gaseous InF(NH2)⁺, singlet, cation of: amidofluoroindium | ωB97X-D3(BJ) | In-F distance 1.856 Å | In-N distance 1.938 Å | F-In-N angle 173 degrees
silylation channel of the gas-phase InF3 + SiH4 reaction leading to In(SiH3)F2 + HF | ωB97X-D3(BJ) | In-F distance (reacting bond in the first reactant) 1.92 Å | In-F Mayer bond order (reacting bond in the first reactant) 0.91 | Hirshfeld charge on the In in the first reactant 0.99 e | H-Si distance (reacting bond in the second reactant) 1.48 Å | H-Si Mayer bond order (reacting bond in the second reactant) 0.96
gaseous InF(NH2)2⁺, doublet, cation of: diamidofluoroindium | ωB97X-D3(BJ) | In-F distance 1.894 Å | shortest In-N distance (center to ligand) 1.950 Å | longest In-N distance (center to ligand) 2.255 Å | smallest F-In-N angle 90 degrees | largest F-In-N angle 155 degrees | N-In-N angle 114 degrees
initial complex formed between InF3 and SiCl2 in the gas phase en route to the insertion product In(SiCl2F)F2, in the singlet electronic state | ωB97X-D3(BJ) | In-F distance (bond that the reaction breaks) 2.21 Å | In-F Mayer bond order (bond that the reaction breaks) 0.26 | In-Si distance (bond that the reaction forms) 3.24 Å | In-Si Mayer bond order (bond that the reaction forms) 0.03 | Si-F distance (bond that the reaction forms) 1.74 Å | Si-F Mayer bond order (bond that the reaction forms) 0.75
gas-phase protonolysis TS for InF3 + HCOOH → In(HCOO)F2 + HF, on the singlet potential energy surface | ωB97X-D3(BJ) | In-F distance (breaking bond) 2.30 Å | In-F Mayer bond order (breaking bond) 0.27 | H-O distance (breaking bond) 1.66 Å | H-O Mayer bond order (breaking bond) 0.07 | In-O distance (forming bond) 2.12 Å | In-O Mayer bond order (forming bond) 0.81
gaseous InFBr⁺, singlet, cation of: bromofluoroindium | ωB97X-D3(BJ) | In-F distance 1.857 Å | In-Br distance 2.315 Å | Br-In-F angle 180 degrees
post-reactive complex for InF3 + AlH3 → InHF2 + AlH2F (ligand exchange, gas phase), in the singlet electronic state | ωB97X-D3(BJ) | In-F distance (bond that the reaction breaks) 3.77 Å | In-F Mayer bond order (bond that the reaction breaks) 0.00 | Al-H distance (bond that the reaction breaks) 4.09 Å | Al-H Mayer bond order (bond that the reaction breaks) 0.00 | In-H distance (bond that the reaction forms) 1.68 Å | In-H Mayer bond order (bond that the reaction forms) 0.97
the gas-phase silylation InF3 + Si2H6 → In(SiH3)F2 + SiH3F | ωB97X-D3(BJ) | In-F distance (reacting bond in the first reactant) 1.92 Å | In-F Mayer bond order (reacting bond in the first reactant) 0.91 | Hirshfeld charge on the In in the first reactant 0.99 e | Si-Si distance (reacting bond in the second reactant) 2.33 Å | Si-Si Mayer bond order (reacting bond in the second reactant) 0.95 | Hirshfeld charge on the Si at the reaction site in the second reactant 0.2 e
gaseous InF3(NMe3) | PBE0-D3(BJ) | In-F distance (centre to ligand) 1.953 Å | In-N distance (centre to ligand) 2.253 Å | intrinsic atomic orbital charge on the central In 1.58 e | Bader charge on the central In 2.03 e
gaseous InF | PBE0-D3(BJ) | In-F distance (centre to ligand) 1.995 Å | intrinsic atomic orbital charge on the central In 0.65 e | Bader charge on the central In 0.78 e
exchange reaction InF3(g) + AlI3(g) → InF2I(g) + AlFI2(g) | ωB97X-D3(BJ) | In-F distance (reacting bond in the first reactant) 1.92 Å | In-F Mayer bond order (reacting bond in the first reactant) 0.91 | Hirshfeld charge on the In in the first reactant 0.99 e | Al-I distance (reacting bond in the second reactant) 2.43 Å | Al-I Mayer bond order (reacting bond in the second reactant) 1.29 | Hirshfeld charge on the Al in the second reactant 0.35 e
exchange reaction InF3(g) + Al(CH3)2Cl(g) → InClF2(g) + Al(CH3)2F(g) | ωB97X-D3(BJ) | In-F distance (reacting bond in the first reactant) 1.92 Å | In-F Mayer bond order (reacting bond in the first reactant) 0.91 | Hirshfeld charge on the In in the first reactant 0.99 e | Al-Cl distance (reacting bond in the second reactant) 2.11 Å | Al-Cl Mayer bond order (reacting bond in the second reactant) 1.14 | Hirshfeld charge on the Al in the second reactant 0.58 e
post-reactive complex for InF3 + SiH2Cl2 → InClF2 + SiH2ClF (ligand exchange, gas phase), in the singlet electronic state | ωB97X-D3(BJ) | In-F distance (bond that the reaction breaks) 4.68 Å | In-F Mayer bond order (bond that the reaction breaks) 0.00 | Si-Cl distance (bond that the reaction breaks) 4.94 Å | Si-Cl Mayer bond order (bond that the reaction breaks) 0.00 | In-Cl distance (bond that the reaction forms) 2.27 Å | In-Cl Mayer bond order (bond that the reaction forms) 1.08
gaseous InF2Cl⁺, doublet, cation of: chlorodifluoroindium | ωB97X-D3(BJ) | In-F distance (center to ligand) 1.866 Å | In-Cl distance 2.615 Å | Cl-In-F angle 98 degrees | F-In-F angle 165 degrees